Calculated properties

We ran PET-OMat-S (machine-learned potential) on a neutral As-on-In antisite (site 2 of 2) in In2Al5As7 (Cm) (42-atom cell, from the pure elements) and found that its defect formation enthalpy ΔHf is 1.4 eV.
We ran HSEsol on the (11-20) surface of AuAlS2 (R-3m) (12.3 Å film) and found that its calculated electronic band gap is 2.6 eV.
When ordered Ba0.5Sr0.5O (Cmmm) is calculated with AM05, the atomic volume is 25 Å³/atom.
We ran r2SCAN on a neutral missing aluminum atom (V_{Al}) (site 2 of 3) in Al3W (Pmm2) (supercell of 32 atoms, under tungsten-rich conditions) and found that its defect formation enthalpy ΔHf is 1.9 eV.
We ran r2SCAN on Al3Mn3SiGe2 (Fmm2) and found that its compression modulus is 175 GPa.
We ran r²SCAN+SOC on the InCuAgHf(110) surface (F-43m) (thickness t = 11.5 Å) (remark: doubtful) and found that its mean density of states in a window of roughly ±0.2 eV centred on EF is 0.473 states/eV per atom.
We ran r2SCAN on a neutral Bi vacancy in AgInBi (F-43m) (24-atom cell, from the pure elements) and found that its defect formation enthalpy ΔHf is 0.5 eV.
We ran revTPSS on BaI4 (P-1) and found that its calculated minimum direct band gap is 1.817 eV.
We ran rVV10 on the AuNiY(001) surface (P21/c) (thickness t = 13.7 Å) and found that its calculated electronic band gap is 0.0 eV.
When the Cs2GeBr6(111) surface (Fm-3m) (thickness t = 12.3 Å) is calculated with PBEsol, the surface energy is 0.1 J m⁻².
When Au3BaSi (R3) is calculated with r2SCAN, the mean density of states in a window of roughly ±0.4 eV centred on EF is 0.326 states/eV per atom.
When InAgPtSc (F-43m) is calculated with PBEsol, the lowest q = 0 optical phonon frequency ν_opt (minus sign if imaginary) is 77.80 1/cm.
When arsenic replacing nitrogen (As_{N}) in hexagonal Co3N (substituted fraction x = 1/6) is calculated with HSEsol, the total spin magnetic moment of the cell is 35.99 μ_B and the largest atomic spin magnetic moment is 2.153 μ_B.
We ran LDA on a neutral missing antimony atom (V_{Sb}) in InAuNi2Sb (P3m1) (supercell of 45 atoms) and found that its mean density of states in a window of roughly ±0.4 eV centred on EF is 0.515 states/eV per atom.
When selenium replacing antimony (Se_{Sb}) (next to 2 B) in In2BSb3 (I-4m2) (substituted fraction x = 1/15) is calculated with HSE06 (remark: doubtful: a missing or small moment may come from starting with too little spin, or none), the mean density of states in a window of roughly ±0.4 eV centred on EF is 0.120 states/eV per atom.
When ReMn3Sr4Si4 (I-42m) is calculated with r2SCAN, the theoretical density is 4.411 g/cc, the average nearest-neighbor distance is 2.700 Å, the lattice parameter a is 5.836 Å, the cell length c is 17.99 Å, the Mn–neighbour distance averaged over the 4 closest atoms is 2.493 Å and the Re–neighbour distance averaged over the 4 closest atoms is 2.417 Å.